First-principles data

crystal  symmetry  theory  remark  result
tetragonal Ca<sub>4</sub>ScSn<sub>3</sub>  No. 140  r2SCAN meta-GGA  -  bulk modulus 41 GPa
rhombohedral CaIrF<sub>6</sub>  No. 148  r2SCAN meta-GGA  -  elastic constant (C15) -5.0 GPa
monoclinic Fe<sub>4</sub>CoIr  No. 12  r2SCAN meta-GGA  -  net moment 2.4 μB/atom
orthorhombic Ca<sub>2</sub>NiZn  No. 38  r2SCAN meta-GGA  -  theoretical band gap 0.0 eV
tetragonal Y<sub>3</sub>Ir<sub>2</sub>Au  No. 123  r2SCAN meta-GGA  -  states at the Fermi level 0.42 per eV per atom
tetragonal MgPd<sub>2</sub>Al<sub>2</sub>  No. 127  r2SCAN meta-GGA  -  interband ε2 (0.5 eV) 26; interband ε2 (0.75 eV) 30; interband ε2 (1 eV) 40; interband ε2 (1.25 eV) 38; interband ε2 (1.5 eV) 24; interband ε2 (2 eV) 16
monoclinic MnNi<sub>4</sub>Sb  No. 12  r2SCAN meta-GGA  -  elastic constant (C44) 91.5 GPa; elastic constant (C55) 61.6 GPa; elastic constant (C66) 90.7 GPa; elastic constant (C15) 29.4 GPa; elastic constant (C25) -1.9 GPa; elastic constant (C35) -9.7 GPa
rhombohedral RbTl<sub>2</sub>LaCl<sub>6</sub>  No. 146  r2SCAN+rVV10  -  electron mass (in the ab plane) 42 m_e; electron mass (along c) 46 m_e
monoclinic LiAc<sub>2</sub>TcO<sub>6</sub>  No. 14  r2SCAN shifted to the HSE06 gap  -  onset of direct absorption at 10 per μm 1.71 eV; efficiency of an ideal solar cell 0.5 μm thick by direct absorption 20.9 %
rhombohedral TlSrTeI  No. 160  r2SCAN shifted to the HSE06 gap+SOC  -  refractive index at 589 nm (across c) 2.64; refractive index at 589 nm (along c) 2.63
orthorhombic Rb<sub>7</sub>RhO<sub>6</sub>  No. 72  r2SCAN meta-GGA  -  field gradient Vzz (Rh) -2.34 ×10²¹ V/m²; field gradient's asymmetry (Rh) 0.70
tetragonal BaPt<sub>2</sub>GaSi  No. 129  r2SCAN meta-GGA  -  colour CIELAB (L*) 80; colour CIELAB (a*) -7; colour CIELAB (b*) 6; colour CIELAB (C*) 9
KAg2AmTe4  I4mm  r2SCAN+rVV10  -  mean Bader charge (K) 0.79 e; mean Bader charge (Ag) 0.09 e; mean Bader charge (Am) 1.34 e; mean Bader charge (Te) -0.58 e
SrCu3Zn2  Cmcm  r2SCAN meta-GGA  -  quadrupole coupling size (Zn) 7.55 MHz; highest NQR line (Zn) 2.19 MHz
RuPt4  R-3m  r2SCAN meta-GGA  metallic, and in good metals electrons carry most of the heat  bulk over shear modulus 3.32; longitudinal sound speed 4.49 km/s; transverse sound speed 2.08 km/s; mean sound speed 2.35 km/s; Debye temperature 284 K; minimum lattice thermal conductivity 0.79 W/(m K)
orthorhombic TiRh  No. 65  r2SCAN meta-GGA  -  mean Bader charge (Ti) 1.43 e; mean Bader charge (Rh) -1.43 e